{"compound": "ordered LiTa0.5Nb0.5O3", "space_group": "R3, rhombohedral", "method": "r2SCAN", "mixing enthalpy with respect to R3c LiNbO3 and R3c LiTaO3 [meV/atom]": 2.129}
{"compound": "ordered LiTa0.25Nb0.75O3", "space_group": "R3, rhombohedral", "method": "HSE06", "remark": "doubtful: it includes the strain energy of another functional's geometry", "mixing enthalpy with respect to R3c LiNbO3 and R3c LiTaO3 [meV/atom]": 1.773}